DFT results

gaseous BCl3 (name: boron trichloride) was studied in B2GP-PLYP-D3(BJ)//ωB97X-D3(BJ), where its VIE equals 11.54 eV and its adiabatic ionization potential equals 11.40 eV.